Simulation summary

Sr-Ni compound SrNi (R-3m) by r2SCAN+rVV10 → field gradient Vzz (Sr) -3.69 ×10²¹ V/m², field gradient's asymmetry (Sr) 0.00, quadrupole coupling size (Sr) 27.2 MHz, highest NQR line (Sr) 4.53 MHz, field gradient Vzz (Ni) -2.57 ×10²¹ V/m², field gradient's asymmetry (Ni) 0.00
Ca-Mg-Ir-Al compound Ca2MgIr2Al (Ibam) by DFT (r2SCAN) → field gradient Vzz (Ca) 0.78 ×10²¹ V/m², field gradient's asymmetry (Ca) 0.25, quadrupole coupling size (Ca) 0.767 MHz, highest NQR line (Ca) 0.163 MHz, field gradient Vzz (Mg) -0.29 ×10²¹ V/m², field gradient's asymmetry (Mg) 0.81
yttrium ruthenium selenide (Y6RuSe5) (C2/m) by DFT (r2SCAN) → field gradient Vzz (Ru) -6.41 ×10²¹ V/m², field gradient's asymmetry (Ru) 0.28, quadrupole coupling size (Ru) 71.3 MHz, highest NQR line (Ru) 21.1 MHz
LiRb2BS3 (C2) by r2SCAN+rVV10 → field gradient Vzz (Li) 0.108 ×10²¹ V/m², field gradient's asymmetry (Li) 0.21, quadrupole coupling size (Li) 0.104 MHz, highest NQR line (Li) 0.053 MHz, field gradient Vzz (B) 2.33 ×10²¹ V/m², field gradient's asymmetry (B) 0.17
YbCaAt4 (P2/m) by r2SCAN+rVV10 → field gradient Vzz (Ca) -0.055 ×10²¹ V/m², field gradient's asymmetry (Ca) 0.18, quadrupole coupling size (Ca) 0.054 MHz, highest NQR line (Ca) 0.012 MHz, field gradient Vzz (Yb) -0.43 ×10²¹ V/m², field gradient's asymmetry (Yb) 0.25
Cu-Au-Ga compound CuAu3Ga2 (Pmmn) by DFT (r2SCAN) → field gradient Vzz (Cu) -2.14 ×10²¹ V/m², field gradient's asymmetry (Cu) 0.17, quadrupole coupling size (Cu) 11.4 MHz, highest NQR line (Cu) 5.73 MHz, field gradient Vzz (Ga) -6.64 ×10²¹ V/m², field gradient's asymmetry (Ga) 0.02
thallium lutetium selenide (TlLuSe2) (R-3m) by r2SCAN+rVV10 → field gradient Vzz (Tl) -7.01 ×10²¹ V/m², field gradient's asymmetry (Tl) 0.00, field gradient Vzz (Lu) 1.13 ×10²¹ V/m², field gradient's asymmetry (Lu) 0.00, quadrupole coupling size (Lu) 95.2 MHz, highest NQR line (Lu) 20.4 MHz
Na7O2I3 (I4/mmm) by DFT (r2SCAN) → field gradient Vzz (O) -0.118 ×10²¹ V/m², field gradient's asymmetry (O) 0.00, quadrupole coupling size (O) 0.073 MHz, highest NQR line (O) 0.022 MHz
Pd-Ag-Zn compound Pd5AgZn4 (P4/mmm) by DFT (r2SCAN) → field gradient Vzz (Ag) -1.50 ×10²¹ V/m², field gradient's asymmetry (Ag) 0.00
In-Ga-Sn compound In8Ga5Sn (I-4) by DFT (r2SCAN) → field gradient Vzz (Sn) 2.55 ×10²¹ V/m², field gradient's asymmetry (Sn) 0.00
Sr2Mn2O4Te (Pnma) by DFT (r2SCAN) → field gradient Vzz (Sr) -9.07 ×10²¹ V/m², field gradient's asymmetry (Sr) 0.79, quadrupole coupling size (Sr) 66.9 MHz, highest NQR line (Sr) 10.6 MHz, field gradient Vzz (Te) 9.02 ×10²¹ V/m², field gradient's asymmetry (Te) 0.08
lead bismuth manganese oxide (PbBiMnO6) (P-31c) by DFT (r2SCAN) → field gradient Vzz (Mn) 0.47 ×10²¹ V/m², field gradient's asymmetry (Mn) 0.25, quadrupole coupling size (Mn) 3.79 MHz, highest NQR line (Mn) 1.12 MHz, field gradient Vzz (O) -11.2 ×10²¹ V/m², field gradient's asymmetry (O) 0.25
Rb3B6O10Br (R3m) by DFT (r2SCAN) → field gradient Vzz (Rb) 4.06 ×10²¹ V/m², field gradient's asymmetry (Rb) 0.37, quadrupole coupling size (Rb) 13.1 MHz, highest NQR line (Rb) 6.69 MHz, field gradient Vzz (Br) -1.03 ×10²¹ V/m², field gradient's asymmetry (Br) 0.00
rubidium uranium tantalum oxide (RbUTaO6) (Imma) by DFT (r2SCAN) → field gradient Vzz (Ta) -17.9 ×10²¹ V/m², field gradient's asymmetry (Ta) 0.08, quadrupole coupling size (Ta) 1372 MHz, highest NQR line (Ta) 294 MHz
TlAg2IBr2 (P21/m) by r2SCAN+rVV10 → field gradient Vzz (Tl) -4.32 ×10²¹ V/m², field gradient's asymmetry (Tl) 0.43, field gradient Vzz (Ag) 2.78 ×10²¹ V/m², field gradient's asymmetry (Ag) 0.45, field gradient Vzz (I) 29.8 ×10²¹ V/m², field gradient's asymmetry (I) 0.28
Cd2LuSbO6 (R3) by DFT (r2SCAN) → field gradient Vzz (Lu) 2.18 ×10²¹ V/m², field gradient's asymmetry (Lu) 0.00, quadrupole coupling size (Lu) 184 MHz, highest NQR line (Lu) 39.3 MHz, field gradient Vzz (Sb) 0.26 ×10²¹ V/m², field gradient's asymmetry (Sb) 0.00